DFT results

r²SCAN gives an O atom (bonded to 2 In and 2 Zn; 2.67 Å from the defect) at interstitial H (charge +1; as a hydroxyl; nearest metals Ga at 2.4 Å, Zn at 2.5 Å, Zn at 2.7 Å, Zn at 2.8 Å and Ga at 3.0 Å) in amorphous InGaZnO4 (remark: such values missed their lab check; a learned potential made the glass) a quadrupole coupling C_Q of ¹⁷O of -2.87 MHz and a field-gradient asymmetry η of 0.75.